| Formula | Symmetry | Case | Theory | Remark | Result |
|---|---|---|---|---|---|
| OsAl | Pm-3m | freestanding 0.21 nm (110) film, 1-atomic-layer slab, [1-10] transport direction, 300 K | RPBE on rescaled r²SCAN geometries | not checked against measurements; the relaxation wasn't fully converged | ballistic conductance per width (Fermi level shifted by -0.2 eV) 5.05 G₀/nm; ballistic conductance per width (Fermi level shifted by -0.1 eV) 4.88 G₀/nm; ballistic conductance per width (Fermi level shifted by +0.1 eV) 4.33 G₀/nm; ballistic conductance per width (Fermi level shifted by +0.2 eV) 4.38 G₀/nm |
| GeS2 (amorphous) | - | reaction Ge-S + H2S → Ge-SH + H-S of one molecule with one Ge-S bond, one site chosen for a low-lying TS, d(Ge–S) = 2.15 Å, ∠Ge–S–Ge = 105°, 3 S on the attacked Ge, 2 Ge on the leaving S | rev-vdW-DF2 on r²SCAN+rVV10 geometries | not checked against measurements; a learned potential made the glass | energy of the molecule beside the bond before it reacts (relative to the free gas and the empty glass) -1.02 eV |
| shorted metal-ferroelectric-metal structure of Pca2_1 Hf0.5Zr0.5O2(001) with Mo(110) as top and bottom electrodes | - | 8 cation planes, ordered alloy film, bcc Mo strained in-plane to the film, monodomain with abrupt interfaces, P from cubic fluorite, up-polarized (bottom to top), one interstitial O between planes 7 and 8 of cations from the bottom, density one per 79 Å², neutral cell, planes numbered from the interface P points away from | r²SCAN+rVV10 | not checked against measurements; the defect may be spread over several sites | mean cation Bader charge in cation plane 1 2.45 e; mean cation Bader charge in cation plane 2 2.67 e; mean cation Bader charge in cation plane 3 2.67 e; mean cation Bader charge in cation plane 4 2.67 e; mean cation Bader charge in cation plane 5 2.67 e; mean cation Bader charge in cation plane 6 2.67 e |
| a-In-Ga-O (cation ratio In:Ga = 2:1) | - | O atom (bonded to 2 In and 1 Ga at 1.84 to 2.18 Å), pristine structure from quench run 6 | LAK on r²SCAN geometries | such values missed their lab check; a learned potential made the glass; the sign means little, as η is near 1 | quadrupole coupling C_Q of ¹⁷O -3.68 MHz |
| MoC | P-6m2 | Cd on Mo's site | r²SCAN | - | Bader charge of Cd 0.68 e; magnetic moment of Cd 0 μB; relaxation volume 4.6 Å³; shortest Cd-C distance 2.36 Å; shortest Cd-Mo distance 2.79 Å |
| a-In–Ga–Zn–O with cation ratio In:Ga:Zn = 3:1:1 | - | O atom (bonded to 3 In; to 4 In without the defect; 3.30 Å from the defect) at an O vacancy holding one H (charge +1; as H on metal; the missing O was bonded to 2 In, 1 Ga and 1 Zn; nearest metals Ga at 1.7 Å, In at 2.2 Å, In at 2.3 Å, Zn at 2.7 Å and Ga at 3.2 Å) | r²SCAN | such values missed their lab check; a learned potential made the glass; includes a lasting rearrangement of the glass | quadrupole coupling C_Q of ¹⁷O 4.18 MHz; field-gradient asymmetry η 0.36 |
| monoclinic HfO2 | P2_1/c | complex of a Cu interstitial and a Ca-for-Hf substitution (Cu(i)–Ca(Hf)), charge +1, atom: Ca with 7 O at 2.20 to 2.38 Å and 1 Cu at 2.56 Å, part of the defect | PBEsol ΔSCF on r²SCAN geometries | such values missed their lab check, which had only other elements | core-level Ca 2p binding-energy shift (relative to Ca on Hf's site at charge -2) 0.60 eV |
| Ru diffusion along the Σ5 (310)[001] symmetric tilt grain boundary in fcc Ir | - | - | r²SCAN | this method missed its lab check | activation energy including any defect formation (along [001]) 2.39 eV; activation energy including any defect formation (along [1-30]) 2.37 eV |
| polar orthorhombic (Pca21) Hf0.5Zr0.5O2 with Tb on 6.25% of the cation sites and compensating vacancies on 1.56% of the O sites | - | cell and ions relaxed to zero stress, single Hf15Zr15Tb2O63 SQS cell | HSE | not checked against measurements | mean optical permittivity 4.49 |
| V–O bond cleavage in VO(OH)2-OVO(OH)2 (a cluster model of V2O5) by F⁻ in aqueous solution | - | explicit solvation by 3 further H2O, 1 mol dm⁻³ etchant, mechanism in which the metal first coordinates the new ligand | ωB97M-V/SMD//B3LYP-D4 | this method missed its lab check; a structure keeps a stray imaginary mode; includes the metal's uptake of water; the metal may hold too few waters; forms with a further bridge, which can be much lower, were left out | electronic energy of the reactant complex relative to the separated reactants -78.0 kJ/mol |
| InAl7N8 | Cm | Sr-for-Al substitution (Sr(Al)), ordered-alloy cell, site 2a, N coordination number 4, mean interatomic distance to these N atoms 1.91 Å | r²SCAN | this charge state isn't settled | distance from the Sr atom to its nearest neighbour, N (charge +1) 2.33 Å; displacement of the Sr atom from the lattice site (charge +1) 0.09 Å |
| excess boron atom in a-W2N | - | avg. over cells, w/o ZPE | r²SCAN | not checked against measurements; the glass itself settled at a site, which makes this unsure; a most stable site has a host atom moved to another place, and a lower one may have been missed; a cell of the glass isn't fully settled; the settled glass's own saddles weren't calculated, which makes the barrier unsure; for H in metallic glasses such barriers are mostly above the measured ones; a learned potential made the glass | activation energy of diffusion 3.11 eV |
| WSi2 (C11b) (211) twin boundary with Co on Si sites | - | 0.85 nm² per solute atom | GGA-PBEsol | not checked against measurements | Rice-Wang change in the work of separation per solute atom (negative if embrittling) (solute at its most stable site on either fracture surface) 1.50 eV |
| Sr4Zr3O10 (Ruddlesden-Popper) | - | P21/c phase under -2% (001) epitaxial strain, Ruddlesden-Popper aristotype axes chosen so that a ≤ b | r²SCAN+rVV10 | not checked against measurements; the Ruddlesden-Popper cell can't hold tilts that may lower it | lattice constant a 4.025 Å; lattice constant b 4.025 Å; lattice constant c 29.670 Å; volume per formula unit 240.29 Å³; mean bond angle at the anions that join octahedra 155.5 degrees; largest deviation of a cell angle from 90° 0.2 degrees |
| amorphous Ga2O3 | - | Ga atom (bonded to 4 O; 3.01 Å from the defect) at interstitial H (charge +1; as a hydroxyl; nearest metals Ga at 2.4 Å, Ga at 2.5 Å, Ga at 3.0 Å, Ga at 3.1 Å and Ga at 3.2 Å) | HSE06 on r²SCAN geometries | such values missed their lab check; a learned potential made the glass | quadrupole coupling C_Q of ⁷¹Ga -17.0 MHz |
| ZnO | - | complex of a N-for-O substitution and a Ga-for-Zn substitution (N(O)–Ga(Zn)), charge +1, spin 1/2, about Cs symmetry, nucleus: O with 4 Zn at 1.94 to 2.03 Å, 3.16 Å from the atom with the most spin | HSE | - | net p spin on the atom (in its PAW sphere) 0.046 electrons |
| tetragonal (P42/nmc) ZrO2 with Y on 3.12% of the cation sites and Cl on 1.56% of the anion sites | - | stress-free, one quasi-random Zr31YO63Cl cell | HSE | not checked against measurements; the tetragonal cell is distorted, and is tetragonal only on average | shortest edge of the pseudocubic cell 5.120 Å; middle edge of the pseudocubic cell 5.132 Å; longest edge of the pseudocubic cell 5.279 Å |
| Si-doped AlP (F-43m, 3.8×10²⁰ cm⁻³, 1.56% of Al sites substituted) | - | without spin-orbit coupling, periodic arrangement of neutral dopant atoms, undoped bulk r2SCAN cell dimensions | LAK on r²SCAN geometries | the same calculation in HSE06 missed its lab check | calculated change in the band gap (undoped host with as many electrons in jellium) -0.001 eV; optical effective mass (undoped host with as many electrons in jellium) 0.419 m_e; unscreened plasma energy (undoped host with as many electrons in jellium) 1.12 eV |
| polar o-phase HfO2 (Pca2_1) doped with Sr on 3.12% of cation sites, with 1.56% of the O sites vacant for charge compensation and a further 3.12% vacant uncompensated | - | cell and ions relaxed to zero stress, single Hf31SrO61 SQS cell | HSE | not checked against measurements | lattice constant a 5.256 Å; lattice constant b 5.034 Å; lattice constant c 5.072 Å |
| β-Si3N4(0001) functionalized with NH2 at 6.0/nm² and NH at 6.0/nm² | - | band of the rock of CH3 bonded to C (mixed with the rock of CH2 bonded to C and N; the lower in wavenumber of 2 such; one mode per cell) at the reacting site before the step N-Hf(NH2)(NEtMe)2* + NH3 → N-Hf(NH2)2(NEtMe)* + HNEtMe (earlier: Hf(NEtMe)4 binds at N-H and loses NEtMe as HNEtMe, then NH3 replaces the grafted group's NEtMe with NH2, releasing HNEtMe), A_cell = 1.5 nm² | rev-vdW-DF2 | not checked against measurements | infrared intensity (per cell, field normal to the surface) 7.2 km/mol |
| interstitial Cl in amorphous In-Ga oxide (In:Ga = 1:2) | - | at a site where it rests at charge -1 as a chloride ion, with Cl bonded to Ga at 2.45 Å, In at 2.84 Å, In at 2.99 Å, Fermi level at the conduction band minimum, against ½Cl2 | HSE06 (relaxed in HSE06) | a learned potential made the glass; not checked against measurements; one site in one model; includes a lasting rearrangement of the glass | formation energy (charge -1) -0.69 eV |
| an extra Ti atom in amorphous Ga2O3 | - | charge +4, Fermi level at mid-gap, mean over cells' lowest sites | DD-PBE0 on r²SCAN geometries | not checked against measurements; a learned potential made the glass | solution energy (against a free Ti atom) -12.03 eV |
| NbC | Fm-3m | Pt migration by the vacancy mechanism, on C's site, paired with a vacancy of C | PBEsol on r²SCAN geometries | not checked against measurements; the ideal crystal is unstable in this method | solute-vacancy binding energy (positive if they attract) 0.01 eV |
| tellurobismuthite (Bi2Te3) | - | vanadium-for-Bi substitution | r²SCAN+rVV10 | - | Bader charge of the V atom (defect charge 0) 1.22 e; Bader charge of the V atom (defect charge -1) 1.08 e |